As measured, Al0.5Ga0.5N (alloy, wurtzite, P63mc) has a hole mobility of 2.7 cm²/(V s) (film, 2.2e+17 carriers per cm³, p-type, Mg-doped, on AlN/sapphire template). PBEsol on HSE06 bands+SOC predicts that GaAlN2 (R3m) (at 6 GPa) (remark: doubtful) has a hole mobility at 300 K (along c) of 17.31 cm²/(V s).
PBEsol on HSE06 bands+SOC predicts that InSc2YN4 (No. 139) has a hole mobility at 300 K (along c) of 1.963 cm²/(V s), a hole mobility at 300 K (along the stress) of 138.4 cm²/(V s) and a hole mobility at 300 K (across the stress, on average) of 70.19 cm²/(V s).
PBEsol on HSE06 bands+SOC predicts that TiSiC2 (P-4m2) (remark: doubtful) has a hole mobility at 300 K (along c) of 348.8 cm²/(V s).
PBEsol on HSE06 bands+SOC predicts that AlBN2 (P-4m2) (remark: doubtful) has a hole mobility at 300 K (along c) of 66.58 cm²/(V s).
PBEsol on HSE06 bands+SOC gives CuPt-ordered InAlP2 (R3m) (remark: doubtful) a hole mobility at 300 K (along c) of 60.19 cm²/(V s) and a hole mobility at 300 K (along the stress) of 60.19 cm²/(V s).
PBEsol on HSE06 bands+SOC predicts that Al2PAs (P-4m2) (at 4 GPa) (remark: doubtful) has a hole mobility at 300 K (along c) of 163.9 cm²/(V s).
PBEsol on HSE06 bands+SOC predicts that BSe (No. 166) (remark: doubtful) has a hole mobility at 300 K (along c) of 566.3 cm²/(V s).
PBEsol on HSE06 bands+SOC predicts that BeGeN2 (No. 122) (remark: doubtful) has a hole mobility at 300 K (along c) of 104.5 cm²/(V s).